Calculated properties

HSE06-D3(BJ)//r2SCAN+rVV10 gives the reaction [C4H9S]* + HfCl4 → Cl* + [C4H9S]HfCl3 at a full inhibitor layer of butanethiol (bound by BuSH + OH* → C4H9S* + H2O; 3.1 per nm²) on amorphous Ta₂O₅ surface with an OH density of 4.7 nm⁻² (A = 1.27 nm² per cell) (remark: not checked against measurements; in the adsorbed product the ligand only bridges to the surface; one patch of a glass that a learned potential made; the slab has a lower form) a ΔE_rxn (separated reactants → adsorbed products) of -1.12 eV.

ωB97M-V//r2SCAN+rVV10 gives the reaction EtSH → SEt* + H* (by S-H scission, opening one of the surface's Si-N bonds; EtSH = ethanethiol) on non-crystalline Si₃N₄ with 4.3 surface NH₂ and 4.3 surface NH per square nanometer (A = 1.16 nm² per cell) (remark: not checked against measurements; its edge-sharing tetrahedra may be unusually reactive; one patch of a glass that a learned potential made; the slab has a lower form) a ΔE_rxn (separated reactants → adsorbed products) of -0.48 eV.

rev-vdW-DF2//r2SCAN+rVV10 gives the reaction AsH2C(CH3)3(g) → AsHC(CH3)3* + H* (dissociative adsorption) at neighbouring atoms of two dimers in one row (bare Ge and bare Ge) on clean Si(001)-2×1 (2.36 nm² cell) (remark: not checked against measurements; the path was followed in a higher electronic state) an E(product) − E(separated reactants) of -1.37 eV.

r2SCAN+rVV10 predicts that the reaction O-SiMe3* + AlMe3 → O-AlMe2* + SiMe4 (inhibitor's displacement; following O-H* + SiMe3(NMe2) → O-SiMe3* + HNMe2; the grafted Si is bonded to one O of the surface) on hydroxylated (0001) surface of α-Al₂O₃ with a bridging OH density of 15.3 nm⁻² (A = 1.37 nm² per surface cell) (remark: not checked against measurements; other bonds change too) has a reaction energy from separated reactants to separated products of -1.10 eV, a pre-desorption reaction energy, from separated reactants to adsorbed products of -1.57 eV and an energy cost of desorbing the gaseous product from the surface of 0.48 eV.